At the RPBE on r²SCAN geometries level, the recoil ejection of HfF from the surface of reconstructed clean m-HfO2(001) surface, subsequently with O exchanged for 2 F (11.4 per nm²) (kick away from the surface along its normal, on HfF as a whole incl. bridging ligands, 3 Hf-O, 3 Hf-F and 1 F-Hf anchoring bonds, Hf 1.41 Å below the topmost atom, 1.06 nm² cell, 0 K) (remark: not checked against measurements) shows an energy to remove a neutral HfF fragment to infinity without any relaxation of 19.75 eV.

According to PBEsol on r²SCAN geometries, the recoil ejection of SiH from the surface of Si0.5Ge0.5(100)-(2×1) with one H on each dimer atom, then O added at 6.5 per nm² (whole SiH group kicked along the outward surface normal, 3 Si–O bonds to the surface, group's Si atom 1.21 Å below the topmost atom, 1.22 nm² cell, 0 K) (remark: not checked against measurements) has an energy to remove a neutral SiH fragment to infinity without any relaxation of 14.08 eV.

According to r²SCAN+rVV10 on r²SCAN geometries, the recoil ejection of F from the surface of initially clean Mo(100) with 10.1 F atoms added per nm² (F recoil perpendicular to and away from the surface, outermost site, 2 F–Mo surface bonds, cell area 0.79 nm², 0 K) (remark: the same calculation in r2SCAN missed its lab check on differences between elements' cohesive energies) has an energy to remove a neutral F atom to infinity without relaxation of 5.56 eV.

At the PBEsol on r²SCAN geometries level, the recoil ejection of SiF(OH) from the surface of α-quartz SiO2(0001) (9.7 geminal Si–OH per nm²) modified with HF at 0.7 nm⁻² (whole SiF(OH) group kicked along the outward surface normal, 2 Si–O bonds to the surface, group's Si atom 3.17 Å below the topmost atom, 1.44 nm² cell, 0 K) (remark: not checked against measurements) shows an energy to remove a neutral SiF(OH) fragment to infinity without any relaxation of 11.09 eV.